Computed values

- Ag (100) (Fm-3m)/BaZrO3 (100) (Pm-3m): r²SCAN+rVV10 shortest distance across 2.50 Å, interface dipole 1.27 eV
- CuInO2 (11-20) (R-3m) on PbTiO3 (110) (Pm-3m), fit 2: r²SCAN+rVV10 with HSE06 band edges valence offset (film less substrate) 0.899 eV, conduction offset (film less substrate) -0.121 eV
- GaS/Bi2Se3 bilayer: HSE06 with r²SCAN's spin-orbit shift theoretical lower sheet's gap 0.915 eV, theoretical upper sheet's gap 3.30 eV
- LiI (100) (Fm-3m)/PdP2O6 (010) (Pmna): r²SCAN+rVV10 shortest distance across 1.86 Å
- C2/m As2Te3(201) on Immm K2PtS2(001): r²SCAN+rVV10 work of separation 0.328 J/m², shortest distance across 3.35 Å, interface dipole 2.06 eV
- Pnma LaGaO3(001) on F-43m InAs(110): r²SCAN+rVV10 work of separation 0.811 J/m², shortest distance across 2.16 Å, interface dipole -0.329 eV
- calcium chromate [I4_1/amd], partner: Au(111), face: (1 0 1): r²SCAN+rVV10 work of adhesion to Au(111) by r2SCAN+rVV10 0.54 J/m², wetting ratio with Au(111) by r2SCAN+rVV10 0.23, energy of the interface with Au(111) by r2SCAN+rVV10 1.41 J/m²
- WSi2N4 on HfSSe: r²SCAN+rVV10 with HSE06 band edges (remark: this method failed a lab check: barrier for holes) hole barrier from the lower sheet into the upper -0.532 eV
- BiO2 (11-1) (C2/c) on RbH (110) (Fm-3m): r²SCAN+rVV10 with HSE06 band edges valence offset (film less substrate) -1.62 eV, conduction offset (film less substrate) -3.21 eV
- YAg (100) (Pm-3m)/TiGe2 (010) (Fddd), fit 4: r²SCAN+rVV10 work of separation 2.59 J/m², shortest distance across 2.77 Å, contact potential -1.36 eV
- B (01-12) (R-3m) covered by Mo (100) (Im-3m): r²SCAN+rVV10 with HSE06 band edges (remark: this method failed a lab check: a barrier's change between two metals on one substrate) electron barrier 1.26 eV, hole barrier 0.792 eV
- Sr3SnO (110) (Pm-3m)/Au (111) (Fm-3m): r²SCAN+rVV10 work of separation 1.46 J/m², shortest distance across 2.68 Å, contact potential -3.36 eV
- rhombohedral trifluoride-structured AlF3 (11−20)–Ta (110) interface: r²SCAN+rVV10 (remark: this method failed a lab check: a work of adhesion's change between two substrates) work of separation 0.740 J/m², work of adhesion (at most twice the metal's surface energy) 0.742 J/m², contact angle 138 degrees
- P42/mnm MoO2(101) on Cmcm TaB(111): r²SCAN+rVV10 work of separation 3.56 J/m², shortest distance across 1.50 Å
- Hf2GaC [P6_3/mmc]: r2SCAN shear modulus 110 GPa, Young's modulus 265 GPa
- Immm Nb3B4(001) on R3m BaTiO3(11-20): r²SCAN+rVV10 shortest distance across 1.93 Å, interface dipole 0.578 eV